| Crystal | System | Functional | Remark | Result |
|---|---|---|---|---|
| S replacing O near the interface of amorphous HfO2 on a single MoS2 layer | at a depth of 6.0 Å in amorphous HfO2 from interface 1, 3-fold coordinated by Hf | HISS | one site in one model; the same calculation in HSE06 missed its lab check | transition level above valence band of monolayer MoS2 (+2/0) 1.16 eV |
| O vacancy with 2 H atoms added near the interface between amorphous Al2O3 and monolayer MoS2 | 1.5 angstroms inside the Al2O3 (amorphous) from interface 1 | TASK | one site in one model; the passivant doesn't stay bonded at the defect; includes a wider rearrangement of the stack; an unsure charge correction; the same calculation in HSE06 missed its lab check | transition level above valence band of monolayer MoS2 (+4/+2) 1.72 eV |
| interstitial hydrogen near the interface between amorphous SiO2 and monolayer MoS2 | at a depth of 0.4 Å inside the single-layer MoS2 measured from interface 2, with 1 O bond(s) in the +1 charge state and 1 S bond(s) in the -1 charge state | TASK | one site in one model; a metastable level in HSE06; includes a wider rearrangement of the stack; the same calculation in HSE06 missed its lab check | transition level above valence band of monolayer MoS2 (+1/0) 1.70 eV |